Simulation summary

[r²SCAN+rVV10] C25H30Ag2B2F8N10O2 (P1): average atomic basin volume of fluorine from Bader analysis = 16.4 Å³
[r²SCAN] cubic Co22B6Sb (No. 225): spin contribution to the total magnetic moment with SOC = 33.10 μB per formula unit
[r²SCAN] monoclinic K3BiHg2O6 (No. 12): energy separation ΔE to the next valence band = 0.30 eV
[r²SCAN] tetragonal Rh2NiGa (No. 123): spectral width of the hyperbolic regime = 0.00 eV, average interband ε₂ between 800 and 2500 nm = 35
[r²SCAN] tetragonal BaNiIn6 (No. 123): elastic stiffness C11 = 88.8 GPa, elastic stiffness C12 = 29.4 GPa, elastic stiffness C13 = 37.8 GPa, elastic stiffness C33 = 91.6 GPa, elastic stiffness C44 = 25.7 GPa, elastic stiffness C66 = 31.0 GPa
[r²SCAN] orthorhombic K3LaO3 (No. 74): r²SCAN bandgap excluding SOC = 1.57 eV
[r²SCAN+rVV10] C16H24Mn2N2O10 (P-1): magnitude of e²qQ/h at the Mn site = 46.9 MHz, highest zero-field quadrupole resonance frequency of the Mn nuclei = 14.1 MHz
[r²SCAN] Ni4Rh4Zn (I4/mmm): number of electrons in occupied 3d states per Ni atom = 8.8, normalized first moment of the occupied Ni 3d projected density of states about EF = -2.13 eV, number of electrons in occupied 4d states per Rh atom = 8.3, normalized first moment of the occupied Rh 4d projected density of states about EF = -3.02 eV, number of electrons in occupied 3d states per Zn atom = 10, normalized first moment of the occupied Zn 3d projected density of states about EF = -7.36 eV